DFT results

At the r2SCAN+rVV10 level, the polar Pca2₁ phase of HfO$_{2}$ doped with N on 3.12% of anion sites and compensated by vacancies on 1.56% of O sites (constrained to polar-phase (001) (ε$_{biaxial}$ = 0%), own most stable orientation, Hf$_{32}$O$_{61}$N$_{2}$ per cell) shows an average QTAIM atomic charge of Hf of 2.71 e, an average QTAIM atomic charge of O of -1.37 e and an average QTAIM atomic charge of N of -1.74 e. According to r2SCAN+rVV10, a shorted thin-film capacitor of wurtzite-structured Ga$_{0.67}$Sc$_{0.33}$N(0001) with C-terminated TiC(111) as top and bottom electrodes (single-domain film 8 cation planes thick, less abundant cation ordered in zigzag chains, TiC in the rock-salt structure strained to match the film) (remark: not checked against measurements) has an avg. out-of-plane polar cation–anion offset (bulk) of 0.58 Å. According to r2SCAN+rVV10, a surface O atom (bonded to H and Hf, and to Ir of the adsorbate; 0.1 Å above the adsorbate-free surface's top heavy atom) beside the adsorbed product of the step O-H* + Ir(acac)3 → O-Ir(acac)2* + Hacac on hydroxylated monoclinic HfO$_{2}$(-111) surface (2.3 terminal OH/nm², 2.3 bridging OH/nm²) (surface coverage 0.76 nm⁻²) (remark: the product may have lower forms) has an interatomic distance between bonded O and H atoms of 0.97 Å, an interatomic distance between bonded O and Hf atoms of 2.14 Å and an O–Ir bond length to the adsorbate of 2.09 Å. At the LAK on r2SCAN geometries level, an O atom (bonded to 1 Ga and 3 Zn; 3.61 Å from the defect) at an O vacancy holding one H (charge +1; as H on metal; the missing O was bonded to 1 Ga and 3 Zn; nearest metals Zn at 2.0 Å, Zn at 2.0 Å, Ga at 2.1 Å, Zn at 2.1 Å and Ga at 3.2 Å) in amorphous gallium-zinc oxide (1:1 Ga:Zn) (remark: such values missed their lab check; a learned potential made the glass; the sign means little, as η is near 1) shows a ¹⁷O quadrupolar coupling constant C_Q of -2.74 MHz. At the r2SCAN+rVV10 level, the band of the antisymmetric Si-O stretch of O bonded to two Si (one mode per cell) at the reacting site after the step O-H* + Si(nPr)(OMe)3 → O-Si(OMe)3* + C3H8 on α-cristobalite SiO2(101) with 4.9 single silanols per nm² (1.6 nm² cell) (remark: such values missed their lab check in r2SCAN+rVV10; the product may have lower forms) shows a harmonic frequency of 1160 cm-1 and a harmonic band position after H → D exchange of 1167 cm-1. At the DD-PBE0 on HSE06 geometries level, a F$_\text{N}$-Mn$_\text{Ga}$ pair in wurtzite gallium(III) nitride (charge +2, spin 2, about Cs symmetry, nucleus: Ga with 4 N at 1.94 to 1.98 Å, 3.14 Å from the atom with the most spin, mean of 2 alike) shows a nuclear quadrupole coupling constant (NQCC) of gallium-69 of 10.3 MHz and a Voronoi spin population of the atom of 0.010 electrons. At the DFT (r2SCAN) level, an O atom (bonded to 2 In and 1 Ga; to 2 In and 2 Ga without the defect; 3.07 Å from the defect) at interstitial H (charge -1; as a hydroxyl; nearest metals Ga at 2.4 Å, In at 2.5 Å, In at 2.7 Å, In at 2.7 Å and In at 2.8 Å) in amorphous indium-gallium oxide (2:1 In:Ga) (remark: such values missed their lab check; a learned potential made the glass; metals trap two of the electrons, and in HSE06 such forms are almost never as stable as charge +1) shows a ¹⁷O quadrupolar coupling constant C_Q of 4.05 MHz and a η$_{Q}$ of 0.33. According to rev-vdW-DF2, an ordered monolayer of the carboxylic acid C13H26O2 (R-COOH → RCOO* + ½ H2, R = dodecyl) on theta-TaN(0001) terminated by Ta (4.48 molecules/nm², 1 per cell) (remark: this kind of calculation missed its lab check; a carboxylate has bent over, and binds through its carbon too) has a film thickness from the topmost atom of the uncoated substrate to the topmost atom of the monolayer, ignoring hydrogen of 13.8 Å. At the rev-vdW-DF2 level, HCO adsorbed on Ir(211) already carrying 12.8 F adatoms per square nanometre (supercell area of 1.09 nm²) (remark: this method missed its lab check on clean surfaces; the layer rearranges into a higher form than its reference, and a lower one may exist) shows an E$_{f}$ [CH$_{4}$(g)/H$_{2}$O(g)/H$_{2}$(g) reference] of 1.83 eV and a coverage-induced change in adsorption energy from the clean surface (positive if weaker) of 1.18 eV. According to r2SCAN ΔSCF on r2SCAN+rVV10 geometries, a surface Rh atom (bonded to 9 Rh, and to C of the adsorbate; 0.1 Å above the adsorbate-free surface's top heavy atom; one of 2 alike) beside intact adsorbed CpH on bare Rh(111) surface (surface coverage 1.01 nm⁻²) (remark: its lab check passed, but had no case like this) has a BE(Rh 3d5/2) relative to the Fermi edge with single-line experimental calibration of 306.92 eV, a Rh 3d5/2 binding energy shift relative to the substrate peak of -0.30 eV, a Rh 3d5/2 core-level shift excluding final-state screening, relative to the same line of the substrate of -0.49 eV and a Rh 3d5/2 final-state shift vs. the substrate line of 0.19 eV. At the r2SCAN+rVV10//rev-vdW-DF2 level, the reaction ScCl3* + SiH3* → ScCl2* + SiH3Cl* on Sc/Si-terminated ScSi(010) (axes c < a < b) (remark: this method puts whole depositions too far uphill) shows a ΔE$_{r}$ (each adsorbed species calculated separately) of 2.17 eV. At the ωB97M-V/SMD//B3LYP-D4 level, the aqueous-phase reaction of Si(OH)F$_{2}$-OH with HF and H$_{3}$O⁺ that breaks the Si–O bond (associative mechanism, 3 additional explicit waters, preformed etchant complex at 1 mol/L) (remark: this method missed its lab check) shows an electronic energy of TS1 (Si–F bond formation and H transfer) relative to the separated reactants of -21.8 kJ mol⁻¹ and an electronic energy of INT1 (adduct) relative to the isolated reactants of -67.0 kJ mol⁻¹.